Computed values

parallel-plate capacitor of wurtzite-type Al₀.₆₇Sc₀.₃₃N(0001) with both Mo(110) plates grounded, 8 cation planes thick, ordered alloy with zigzag chains of the rarer cation, bcc Mo strained to fit the film, abrupt single-domain model, with Nb in place of the metal of the electrode's first plane at its top interface, polarized toward the top interface
functional: TASK on r2SCAN+rVV10 geometries
remark: not checked against measurements
top-interface electron barrier change from the unmodified interface: -0.07 eV

ionization of [Co(CH₂N₅)(H₂O)₅]²⁺ in water to H⁺ and the conjugate base [Co(CH₂N₅)(OH)(H₂O)₄]⁺, ligand, in any protonation state: 5-aminotetrazolate
functional: PBE0-D3(BJ)/SMD//B3LYP-D4 with 12 explicit outer waters
remark: the same calculation in ωB97M-V/SMD missed its lab check; the method's mean absolute error on like measurements is 2.2 log units; a ligand is largely a radical, so the oxidation state is only formal
acid ionization constant (pK_a) at 25 °C: 8.4

gaseous Sn(tBu)(NMe2)3, name: (tert-butyl)tris(dimethylamido)tin
functional: binary-encounter-Bethe (BEB) theory on G0W0 levels//ωB97X-D3(BJ)
remark: this method missed its lab check
peak total electron-impact ionisation cross-section: 42.7 Å²

surface reaction SiH₃OCH(CH₂N(CH₃)₂)(CH₃)(ads) → SiH₂OCH(CH₂N(CH₃)₂)(CH₃)(ads) + H(ads) on Ni(111)
functional: r2SCAN+rVV10//rev-vdW-DF2
remark: the same calculation in rev-vdW-DF2 missed its lab check; the path may rise further; it probably has a faster way to split; only an estimate, as no saddle converged
barrier height from the adsorbed reactant to the transition state: 0.16 eV
energy of the activated complex relative to the reactant in the gas phase: -0.72 eV

Si₀.₅Ge₀.₅(100) bearing OH at the Si end and H at the Ge end of each dimer, zigzagging along the dimer row, band of the bend of GeH bonded to Ge and two Si (2 modes per cell) at the reacting site before the step O-H* + SiMe3(NMe2) → O-SiMe3* + HNMe2, slab model with a cell area of 1.2 nm²
functional: r2SCAN+rVV10
remark: one random arrangement of the alloy
harmonic wavenumber of the lowest mode in the band: 546 cm-1
position of the band's highest-lying mode in the harmonic approximation: 568 cm-1

α-cristobalite SiO2(101) with 4.9 OCH3 per nm², etch step (*O)3Si(OCH3) + H2O(g) → (*O)2Si(OCH3)(OH) + *OH (H2O breaking the Si-O back bond), 1.63 nm² cell
functional: transition-state theory on HSE06-D3(BJ)//r2SCAN+rVV10
remark: r2SCAN+rVV10 missed its lab check on barriers
base-10 logarithm of the reaction rate in s⁻¹ per unoccupied site, starting from the gaseous reactant at 1 Torr and 25 °C: -21.7
base-10 logarithm of the reaction rate in s⁻¹ per unoccupied site, starting from the gaseous reactant at 1 Torr and 250 °C: -11.6
base-10 logarithm of the reaction rate in s⁻¹ per unoccupied site, starting from the gaseous reactant at 1 Torr and 600 °C: -6.2
log10(k/s⁻¹) for barrier crossing from the adsorbed state at 25 °C: -17.1
log10(k/s⁻¹) for barrier crossing from the adsorbed state at 250 °C: -4.7
log10(k/s⁻¹) for barrier crossing from the adsorbed state at 600 °C: 1.8

amorphous indium gallium zinc oxide with an atomic ratio of In:Ga:Zn = 3:1:1, O atom (bonded to 3 In and 1 Ga at 2.03 to 2.26 Å), undefected host, quenched structure no. 6
functional: r2SCAN with semicore states
remark: such values missed their lab check; a learned potential made the glass
nuclear quadrupole coupling constant C_Q of ¹⁷O: -1.26 MHz

wet-chemical oxidation of the Ge-H bond in Ge(GeH₃)F₂-H (cluster model for Ge) with aqueous PAA (peracetic acid), multistep oxidation in 1 M etchant with 3 extra explicit solvent waters
functional: ωB97M-V/C-PCM//B3LYP-D4
remark: this method missed its lab check
ΔG of the reactant complex vs. separated reactants (25 °C): 23.4 kJ mol⁻¹
G(adduct intermediate) − G(separated reactants) at 25 °C: 50.5 kJ mol⁻¹
relative Gibbs energy of the post-reaction complex (25 °C, separated reactants as zero): -355.5 kJ mol⁻¹

pristine Ru(0001), gain peak (mostly the N-C stretch of CH3 bonded to N) in the infrared difference spectrum (after less before, reacting groups only, field normal to the surface, 20 cm-1 line width) of the step NMe2* → NMe* + CH3* (earlier: NMe2 is adsorbed alone), slab model with a cell area of 1.0 nm²
functional: r2SCAN+rVV10
remark: such values missed their lab check in r2SCAN+rVV10; the product may have lower forms
harmonic wavenumber: 1071 cm-1

amorphous InGaZnO₄ with a low mass density of 5.24 g cm⁻³, O atom (neighbours Ga at 1.83 Å (which has 4 O), Zn at 1.92 Å (3 O), Zn at 2.04 Å (4 O)), no defects, quench #6, broadening = 1 eV, energy calibrated to expt. ZnO peak
functional: r2SCAN with a full core hole
remark: not checked against measurements; a learned potential made the glass
O K-edge XAS peak cross-section (1st of 3 peaks): 1.29 Mb
O K-edge XAS intensity at the top of peak 2 of 3 (as a cross section): 0.56 Mb
O K-edge XANES peak cross-section (peak 3 of 3): 0.48 Mb

substitutional Cl on the O site in amorphous In-Zn-O (In:Zn = 1:1), at an O position whose bonds to In were 2.10, 2.14, 2.17 and 2.18 Å long before the defect was created
functional: HISS
remark: a learned potential made the glass; not checked against measurements; one site in one model
Fermi level, counted upwards from the conduction band minimum, at which the ion takes two electrons and parts into a neutral O vacancy and a distant ion (charge +1): 0.33 eV

HfNF₃ adsorbed on HfN(100) exposing both Hf and N atoms
functional: rev-vdW-DF2
shortest Hf-N distance (adsorbate Hf, surface N): 2.10 Å
d_min(Hf_ads-Hf_surf): 3.00 Å
shortest F-Hf distance (adsorbate F, surface Hf): 2.12 Å
shortest N-Hf distance (adsorbate N, surface Hf): 1.97 Å
maximum Hf–F bond distance in the adsorbate: 2.26 Å
Hf-N bond length of the adsorbed species: 1.90 Å